Simulation summary

| Compound | Space group | Case | Method | Remark | Result |
|---|---|---|---|---|---|
| HfI<sub>4</sub> on an amorphous HfO<sub>2</sub> film surface with [OH] = 6.7 nm⁻² | - | not dissociated, surface concentration 0.84E14 cm-2 | r2SCAN+rVV10 | not checked against measurements; one small patch, and a learned potential made the glass | adsorption energy (negative if bound) -2.93 eV |
| amorphous SiO<sub>2</sub> film surface with an areal OH density of 4.1/nm² | - | reaction O-H* + AlMe3 → O-AlMe2* + CH4 (AlMe3 = trimethylaluminium) at a full inhibitor layer of acetic acid (bound by AcOH + OH* → C2H3O2* + H2O; 3.4 per nm²), 1.45 nm² slab cell, gas phase at 10 Pa | transition-state theory on HSE06-D3(BJ)//r2SCAN+rVV10 | not checked against measurements; one patch of a glass that a learned potential made; the slab has a lower form; with estimated vibrations | Arrhenius activation energy of the reaction from the adsorbed state (250 °C) 1.12 eV; log10 of the rate constant of the reaction from the adsorbed state in s⁻¹ (250 °C) 2.3; log10 of the reverse rate constant in s⁻¹ (250 °C) -13.3; Arrhenius activation energy of desorption of the gaseous product (250 °C) 0.08 eV; log10 of the rate constant of desorption of the gaseous product in s⁻¹ (250 °C) 12.2; log10 of the reaction probability per collision (250 °C) -5.5 |
| silver cluster containing 4 atoms, supported on titanium(0001) | - | lowest-lying isomer found, unreacted with the support | r2SCAN+rVV10 | this method missed its lab check; a larger cell may hold a lower, longer shape; the slab's magnetism may be an artefact | binding energy per atom against isolated adatoms (positive if bound) 0.19 eV; energy to detach one atom as an isolated adatom 0.25 eV; energy per atom relative to the bulk metal -0.03 eV; binding energy per atom against free atoms (positive if bound) 3.20 eV; energy to split into adsorbed clusters of 2 and 2 atoms 0.22 eV |
| CH<sub>3</sub>NHCH(a) → CH<sub>3</sub>NHC(a) + H(a) on CoAl(110)-Al/Co | - | - | RPBE//rev-vdW-DF2 | the saddle is mainly another motion than the bond's breaking | activation barrier from the adsorbed reactant 0.15 eV |
| Be–Ag pair (neutral atoms, isolated) | - | state: lowest found, energy reference: free atoms | scalar-relativistic LDA | not checked against measurements | interaction energy (0.4 Å apart) 754.6 eV; interaction energy (0.45 Å apart) 546.3 eV; interaction energy (0.5 Å apart) 406.4 eV; interaction energy (0.6 Å apart) 238.4 eV; interaction energy (0.7 Å apart) 144.4 eV; interaction energy (0.8 Å apart) 86.92 eV |
| gaseous RhMe2⁻ | - | anion of: dimethylrhodium | ωB97M-V//ωB97X-D3(BJ) | - | ground-state spin multiplicity 1 |
| the reaction Ru(C6H6)* → Ru(cyclo[CCHCHCHCHCH])* + H* on Ru(10-15) | - | - | rev-vdW-DF2 | this method missed its lab check; the barrier may be too low, as DFT didn't follow the whole path | activation barrier from the adsorbed reactant 0.85 eV |
| 3C-SiC | F-43m | interstitial N, in the lowest form on its migration path | DFT (PBEsol) | not checked against measurements | lowest principal value of the elastic dipole (positive if it expands the crystal) (charge +1, Fermi level at the valence band top) 8.5 eV; middle principal value of the elastic dipole (positive if it expands the crystal) (charge +1, Fermi level at the valence band top) 11.5 eV; highest principal value of the elastic dipole (positive if it expands the crystal) (charge +1, Fermi level at the valence band top) 23.5 eV |
| Y-substituted wurtzite GaN (41.7% cation-site substitution) | - | 0 GPa, Ga<sub>28</sub>Y<sub>20</sub>N<sub>48</sub> quasirandom supercell, single configuration | r2SCAN+rVV10 | the same calculation in HSE06 missed its lab check | calculated band gap (counting any defect levels) 2.11 eV |
| pre-reaction complex of the gas-phase protolysis InF<sub>3</sub> + CH<sub>3</sub>OH → In(CH<sub>3</sub>O)F<sub>2</sub> + HF | - | multiplicity = 1 | PW6B95-D3(BJ)//ωB97X-D3(BJ) | not checked against measurements | enthalpy at 298 K relative to the separated reactants -102.1 kJ/mol |
| gas-phase conversion of TiI4 to Ti(HCOO)I3 via protonolysis by HCOOH with release of HI | - | - | transition-state theory with Eckart tunneling on ωB97M-V//ωB97X-D3(BJ) | this method missed its lab check on rates | log10 of the rate constant in cm³ molecule⁻¹ s⁻¹ (100 °C, high-pressure limit) -17.8; log10 of the rate constant in cm³ molecule⁻¹ s⁻¹ (200 °C, high-pressure limit) -16.9; log10 of the rate constant in cm³ molecule⁻¹ s⁻¹ (300 °C, high-pressure limit) -16.3; log10 of the rate constant in cm³ molecule⁻¹ s⁻¹ (400 °C, high-pressure limit) -15.8 |
| substitutional Sn on the Ni site 4.4 Å below the Ni-terminated δ-Ni<sub>2</sub>Si(100) surface | - | lattice constants ordered b < a < c | RPBE on rescaled rev-vdW-DF2 geometries | the same calculation in rev-vdW-DF2 missed its lab check on pure metals; the clean slab may be magnetic | substitution energy (Sn taken from solid α-Sn, Ni returned to ferromagnetic solid Ni) 3.04 eV |
| inward transport of carbon atoms at the (110)-oriented molybdenum surface | - | carbon coverage 1.8 nm⁻², from the most favorable site on the surface to the most favorable one at most 2.15 Å beneath it | BEEF-vdW + harmonic transition-state theory on rescaled rev-vdW-DF2 geometries and vibrations | - | log10 of the rate constant in s⁻¹ (200 °C) -5.1; log10 of the rate constant in s⁻¹ (300 °C) -2.0; log10 of the rate constant in s⁻¹ (400 °C) 0.2 |
| 4H-SiC (P63mc) with Sb on 1.56% of the Si sites (7.6×10²⁰ cm⁻³) | - | periodic array of neutral dopants, site beside 4 C (hexagonal), at the undoped r2SCAN lattice, site symmetry 3m, no spin-orbit coupling | HSE06 on r2SCAN geometries | not checked against measurements; another form is close in energy, and other methods may prefer it | Fermi level above the conduction band edge (undoped host with as many electrons in rigid bands) 0.288 eV; density of states at the Fermi level (undoped host with as many electrons in rigid bands) 5.6e+21 per eV per cm³ |
| ZrSiO<sub>4</sub> (amorphous) | - | one He atom, at one supercell's bottleneck, ringed by 3 Zr, 2 Si and 5 O atoms and centred 1.99 Å from the nearest atom of the empty host, with a closest He–O contact of 2.15 Å | r2SCAN on r2SCAN+rVV10 geometries | the same calculation in r2SCAN+rVV10 missed its lab check on average over such films; a learned potential made the glass | barrier to permeation (highest point of the easiest path through the glass, relative to the free gas) 0.71 eV; barrier to diffusion (highest point of the easiest path through the glass, relative to the lowest site) 0.70 eV |
| Mo4P3 | Pnma | - | rev-vdW-DF2 | - | highest phonon frequency, without LO-TO splitting 457 cm-1; zero-point energy 0.047 eV/atom; vibrational entropy at 298 K per mole of formula units 168.8 J/(mol K) |
| TiN/Al<sub>0.67</sub>Sc<sub>0.33</sub>N/TiN stack in short circuit ((0001)-oriented wurtzite film, Ti-terminated (111) electrodes) | - | 6-cation-layer film, minority cations ordered in zigzag chains, NaCl-type TiN electrodes strained to the film's lattice, monodomain, sharp interfaces | TASK on r2SCAN+rVV10 geometries | the same calculation in r2SCAN+rVV10 missed its lab check; the electrode is strained by up to 5.6%; the film is so thin that its interfaces distort its middle; includes any change in the interface's bonding | change in the electron barrier on polarization switching (pointing away from the electrode minus toward it) -1.48 eV |
| ZrF<sub>4</sub>(PH<sub>3</sub>) → ZrF<sub>3</sub>(PH<sub>3</sub>) + F (gas phase) | - | - | B2GP-PLYP-D3(BJ)//ωB97X-D3(BJ) | not checked against measurements | bond dissociation energy at 0 K 6.72 eV |
| a regular Al-O bond near the interface of amorphous Al2O3 on amorphous In3GaZn2O8 | - | 2.8 Å into the amorphous Al2O3 from interface 2, total charge 0, reaction: Al-O + H2O → Al-OH + H-O | hybrid DFT (HSE06) | one path at one site in one model; the bonds that change differ from those named; may include a change elsewhere in the stack; not checked against measurements | energy of the initial state relative to the neutral site alone and H2O in the gas 0.20 eV; energy of the transition state relative to the neutral site alone and H2O in the gas 0.67 eV; energy of the final state relative to the neutral site alone and H2O in the gas 0.48 eV |
| one N atom replacing one O atom in amorphous In-Zn oxide (In:Zn atomic ratio 2:1) | - | at an O site with original In–O bond lengths of 2.04, 2.05 and 2.11 Å | DFT (r2SCAN) | a learned potential made the glass; not checked against measurements, and a related check on crystals missed; a single hole may be bound too weakly; one site in one model; includes a lasting rearrangement of the glass | transition level below conduction band (+1/0) 0.34 eV; transition level above valence band (+1/0) 0.48 eV |
| clean p(2×2) Si(100) with tilted (buckled) surface dimers and adsorbed Co(CO)<sub>3</sub>(NO) | - | not dissociated, surface concentration 0.85E14 cm-2 | r2SCAN+rVV10 | some Bader basins are ill defined | net Bader charge on the adsorbate -2.26 e |
| amorphous TiO2 with 4.1 OH per nm² | - | reaction O-H* + Ti(NMe2)4 → O-Ti(NMe2)3* + HNMe2 (Ti(NMe2)4 = tetrakis(dimethylamido)titanium) at a full inhibitor layer of butanethiol (bound by BuSH + OH* → C4H9S* + H2O; 2.7 per nm²), less one molecule per cell,, 1.46 nm² cell, gas at 10 Pa | transition-state theory on rev-vdW-DF2//r2SCAN+rVV10 | not checked against measurements; one patch of a glass that a learned potential made; with estimated vibrations | Arrhenius activation energy of the reaction from the adsorbed state (250 °C) 0.43 eV; log10 of the rate constant of the reaction from the adsorbed state in s⁻¹ (250 °C) 8.9; log10 of the reverse rate constant in s⁻¹ (250 °C) 7.6; log10 of the reaction probability per collision (250 °C) -0.1 |
| gas-phase reaction CH2CHCHCH2 → CH2CHCCH2 + H | - | - | RPBE//PBE0-D3(BJ) | - | reaction enthalpy at 298 K 381.7 kJ/mol |
| aqueous cleavage of the Si-O bond of Si(OH)3-OPO(OH)2 (a cluster model of phosphosilicate glass) by HF with H3O⁺ | - | associative reaction path, 1 M etchant as a preformed complex, 3 added explicit waters | LC-ωPBE-D3(BJ)/SMD//B3LYP-D4 | this method missed its lab check | Gibbs energy of the product complex relative to the separated reactants (25 °C) -21.6 kJ/mol |
| a Si dangling bond (backed by three N) near the interface of Si3N4 on the polar faces of GaN | - | 1.0 Å into the amorphous Si3N4 from interface 2, the N face, (000-1), of GaN against Si3N4, total charge 0, reaction: Si-H + NH3 → Si-NH2 + H2 | r2SCAN + transition-state theory with a kT/h prefactor | one path at one site in one model; not checked against measurements | log10 of the zero-point-corrected forward rate per second (at 125 °C) -10.5; log10 of the zero-point-corrected forward rate per second (at 400 °C) -0.7; log10 of the zero-point-corrected reverse rate per second (at 125 °C) -1.8; log10 of the zero-point-corrected reverse rate per second (at 400 °C) 4.5 |
| β-Ga2O3 | C2/m | C on O's site next to F on O's site, charge 0, spin 1/2, on the O site with 3 Ga at a mean 1.91 Å and the O site with 3 Ga at a mean 1.87 Å, about C1 symmetry, nucleus: Ga with 1 C at 1.88 Å and 3 O at 1.92 to 1.99 Å, 1.88 Å from the atom with the most spin | r2SCAN on HSE06 geometries | this charge is never the stable one | quadrupole coupling eQVzz/h of ⁶⁹Ga -71.3 MHz; net spin on the atom (in its Voronoi cell) 0.006 electrons |
| V_O plus 2 N replacing 2 neighboring O, near the a-SiO<sub>2</sub>/a-InGaZnO<sub>4</sub> heterointerface | - | a-InGaZnO<sub>4</sub> side of interface 2, d = 1.2 Å | TASK | one site in one model; shallow levels aren't counted | stable charge with the Fermi level at the VBM of amorphous InGaZnO4 0.00 e; stable charge with the Fermi level at the CBM of amorphous InGaZnO4 -2 e |
| wurtzite GaN | P63mc | interstitial Pt, in its lowest form at each charge | hybrid DFT (HSE06) | not checked against measurements | transition level above valence band (+2/+1) 0.77 eV; pressure coefficient of the transition level's height above the valence band (+2/+1) 0 meV/GPa; pressure coefficient of the transition level's depth below the conduction band (+2/+1) 38 meV/GPa |
| single N-for-Ru substitution in the terminating Al/Ru plane of RuAl(110) | - | N displaced from the lattice site after relaxation | RPBE on rescaled rev-vdW-DF2 geometries | the same calculation in rev-vdW-DF2 missed its lab check on pure metals | substitution energy (N taken from gaseous NH3 minus 3/2 H2, Ru returned to solid Ru) 1.49 eV; segregation energy (from the like site 4.2 Å deep, negative if this site is favored) -1.62 eV |
| gas-phase dissociative ionization e⁻ + MoCp(NO) → MoCp⁺ + NO + 2 e⁻ | - | - | ωB97M-V//ωB97X-D3(BJ) | not checked against measurements; a ground state's spin is unsure; spin-contaminated | thermochemical threshold energy at 0 K 8.87 eV |
| CH<sub>2</sub>NH* on Si-terminated CoSi<sub>2</sub>(111) | - | - | rev-vdW-DF2 | this method missed its lab check on binding energies | harmonic free energy of adsorption at 10 Pa (200 °C) -0.25 eV; harmonic free energy of adsorption at 10 Pa (300 °C) 0.02 eV; harmonic free energy of adsorption at 10 Pa (400 °C) 0.30 eV |
| ruthenium monosilicide | Pm-3m, No. 221 | (210) slab, outer planes as cut: Si/Ru/Si/Ru at depths of 0.0/0.7/1.3/2.0 Å | r2SCAN+rVV10//rev-vdW-DF2 | not checked against measurements | surface energy (at mid-range chemical potentials) 2.55 J/m² |